{"compound": "ScGaS3", "space_group": "Pnma, orthorhombic", "method": "r²SCAN shifted to the HSE06 gap", "long-wavelength refractive index": 2.35, "optical dielectric constant": 5.52, "optical constant n at 589 nm": 2.49, "zero-frequency electronic birefringence Δn(0)": 0.089, "birefringence (λ = 589 nm)": 0.114, "V-number": 13}
{"compound": "PmTb4N5", "space_group": "I4/m, tetragonal", "method": "r²SCAN shifted to the HSE06 gap", "long-wavelength refractive index": 3.27, "optical dielectric constant": 10.7, "optical constant n at 589 nm": 2.84, "zero-frequency electronic birefringence Δn(0)": 0.007, "birefringence (λ = 589 nm)": 0.011, "optical absorption edge at 1 μm⁻¹ (direct transitions only) [eV]": 1.04}
{"compound": "Sr2Sb", "space_group": "P4/nmm, tetragonal", "method": "r²SCAN+rVV10 shifted to the HSE06 gap", "long-wavelength refractive index": 3.22, "optical dielectric constant": 10.4, "optical constant n at 589 nm": 3.44, "zero-frequency electronic birefringence Δn(0)": 0.038, "birefringence (λ = 589 nm)": 0.046, "optical absorption edge at 1 μm⁻¹ (direct transitions only) [eV]": 0.96}
{"compound": "Sr2Am(PO4)2", "space_group": "R-3m, rhombohedral", "method": "r²SCAN shifted to the HSE06 gap", "long-wavelength refractive index": 1.80, "optical dielectric constant": 3.25, "optical constant n at 589 nm": 1.85, "zero-frequency electronic birefringence Δn(0)": 0.006, "birefringence (λ = 589 nm)": 0.017, "optical absorption edge at 1 μm⁻¹ (direct transitions only) [eV]": 2.83}
{"compound": "YAsTe", "space_group": "Pnma, orthorhombic", "method": "r²SCAN+rVV10 shifted to the HSE06 gap", "long-wavelength refractive index": 4.14, "optical dielectric constant": 17.2, "optical constant n at 589 nm": 4.43, "zero-frequency electronic birefringence Δn(0)": 0.605, "birefringence (λ = 589 nm)": 1.107, "optical absorption edge at 1 μm⁻¹ (direct transitions only) [eV]": 0.63}
{"compound": "LiBaBS3", "space_group": "P21/c, monoclinic", "method": "r²SCAN shifted to the HSE06 gap", "long-wavelength refractive index": 2.13, "optical dielectric constant": 4.53, "optical constant n at 589 nm": 2.21, "zero-frequency electronic birefringence Δn(0)": 0.218, "birefringence (λ = 589 nm)": 0.251, "V-number": 19}
{"compound": "CsRbCuAs", "space_group": "Ama2", "method": "r²SCAN+rVV10 shifted to the HSE06 gap", "long-wavelength refractive index": 2.52, "optical dielectric constant": 6.34, "optical constant n at 589 nm": 3.16, "zero-frequency electronic birefringence Δn(0)": 0.309, "birefringence (λ = 589 nm)": 0.745, "optical absorption edge at 1 μm⁻¹ (direct transitions only) [eV]": 1.97}
{"compound": "PuBr3Cl", "space_group": "Imma, orthorhombic", "method": "r²SCAN+rVV10 shifted to the HSE06 gap", "long-wavelength refractive index": 2.11, "optical dielectric constant": 4.47, "optical constant n at 589 nm": 2.34, "zero-frequency electronic birefringence Δn(0)": 0.448, "birefringence (λ = 589 nm)": 0.750, "optical absorption edge at 1 μm⁻¹ (direct transitions only) [eV]": 1.88}
{"compound": "Sr3YFeO6", "space_group": "R-3c, rhombohedral", "method": "r²SCAN+U shifted to the HSE06 gap", "long-wavelength refractive index": 1.95, "optical dielectric constant": 3.82, "optical constant n at 589 nm": 2.00, "zero-frequency electronic birefringence Δn(0)": 0.079, "birefringence (λ = 589 nm)": 0.090, "V-number": 26}
{"compound": "Cs2LiLaAt6", "space_group": "Fm-3m, cubic", "method": "r²SCAN shifted to the HSE06 gap + SOC", "long-wavelength refractive index": 2.09, "optical dielectric constant": 4.38, "optical constant n at 589 nm": 2.23, "V-number": 9.1, "optical absorption edge at 1 μm⁻¹ (direct transitions only) [eV]": 3.12, "calculated absorption onset energy minus bandgap [eV]": 0.08}
{"compound": "Pb3Se2I2", "space_group": "C2/m, monoclinic", "method": "r²SCAN shifted to the HSE06 gap + SOC", "long-wavelength refractive index": 3.30, "optical dielectric constant": 10.9, "optical constant n at 589 nm": 4.11, "zero-frequency electronic birefringence Δn(0)": 0.383, "birefringence (λ = 589 nm)": 0.693, "optical absorption edge at 1 μm⁻¹ (direct transitions only) [eV]": 1.15}
{"compound": "NaSrCrO4", "space_group": "P21/m, monoclinic", "method": "r²SCAN+U shifted to the HSE06 gap", "long-wavelength refractive index": 1.84, "optical dielectric constant": 3.37, "optical constant n at 589 nm": 1.89, "zero-frequency electronic birefringence Δn(0)": 0.136, "birefringence (λ = 589 nm)": 0.155, "optical absorption edge at 1 μm⁻¹ (direct transitions only) [eV]": 2.53}
{"compound": "NaCaBiBr6", "space_group": "P-31c, trigonal", "method": "r²SCAN shifted to the HSE06 gap + SOC", "long-wavelength refractive index": 2.03, "optical dielectric constant": 4.12, "optical constant n at 589 nm": 2.15, "zero-frequency electronic birefringence Δn(0)": 0.029, "birefringence (λ = 589 nm)": 0.034, "V-number": 10}
{"compound": "Ca2Te3O8", "space_group": "C2/c", "method": "r²SCAN shifted to the HSE06 gap", "long-wavelength refractive index": 1.83, "optical dielectric constant": 3.34, "optical constant n at 589 nm": 1.87, "zero-frequency electronic birefringence Δn(0)": 0.119, "birefringence (λ = 589 nm)": 0.134, "V-number": 29}
{"compound": "Sr3Fe2TeO9", "space_group": "P-3c1, trigonal", "method": "r²SCAN+U shifted to the HSE06 gap", "long-wavelength refractive index": 2.05, "optical dielectric constant": 4.20, "optical constant n at 589 nm": 2.12, "zero-frequency electronic birefringence Δn(0)": 0.028, "birefringence (λ = 589 nm)": 0.034, "V-number": 21}
{"compound": "FeAuBr3Cl", "space_group": "P1, triclinic", "method": "r²SCAN+U+rVV10 shifted to the HSE06 gap", "long-wavelength refractive index": 2.10, "optical dielectric constant": 4.42, "optical constant n at 589 nm": 2.55, "zero-frequency electronic birefringence Δn(0)": 0.248, "birefringence (λ = 589 nm)": 0.693, "optical absorption edge at 1 μm⁻¹ (direct transitions only) [eV]": 2.09}